DFT results

Formula	Symmetry	Case	Theory	Remark	ω_max(Γ) [cm-1]
orthorhombic Lu2 Rh2 Sb1	Immm, no. 71	-	PET-OMat-S (machine-learned potential)	without LO-TO splitting	198
B2 RuAl	Pm-3m	+0.75% biaxial strain in the (110) plane	HSE06 hybrid DFT	without LO-TO splitting	319
Al2SnSe	I-42d	-	PET-OMAD-S (machine-learned potential)	without LO-TO splitting	339
Sr2Ru4Ge2AsP	Amm2	-2% biaxial strain in the (100) plane	MACE-MPA-0 (machine-learned potential)	without LO-TO splitting	328